Computed values

formula & symmetry & system & functional & remark & result \\
\hline
GeMo3C3Sn & P3m1 & P = 20 GPa & GGA-PBE & - & N(E) within ~0.2 eV of EF 0.535 states/eV per atom \\
TiNb2TaC4 & P2/m & under uniaxial strain of +3.6% in the [010] direction & DFT-LDA & - & N(E) within ~0.2 eV of EF 0.360 states/eV per atom \\
L11 CuNi & R-3m & - & rVV10 & doubtful & N(E) within ~0.2 eV of EF 0.840 states/eV per atom \\
MoCo2Al & Fm-3m & - & r²SCAN & - & N(E) within ~0.2 eV of EF 0.560 states/eV per atom; Fermi velocity averaged over the Fermi surface 3.149 10⁵ m/s; spin polarization ratio near the Fermi energy 92.12 %; max. atomic spin moment ms 1.321 μ_B \\
AgAu4Pd & P-6m2 & - & GGA-PBE & - & N(E) within ~0.2 eV of EF 0.341 states/eV per atom \\
NiCuAl2 & P2/m & +1% biaxial strain parallel to (001) & WC & - & N(E) within ~0.2 eV of EF 0.369 states/eV per atom; Fermi velocity averaged over the Fermi surface 6.602 10⁵ m/s \\
LiAlPI & P63mc & +1% biaxial strain in the (0001) plane & GGA-PBEsol & doubtful & N(E) within ~0.2 eV of EF 0.157 states/eV per atom \\
Mn6SnBi & P-6m2 & -3% biaxial strain parallel to (11-20) & DFT-LDA & doubtful & N(E) within ~0.2 eV of EF 0.999 states/eV per atom; spin polarization ratio near the Fermi energy 0.19 % \\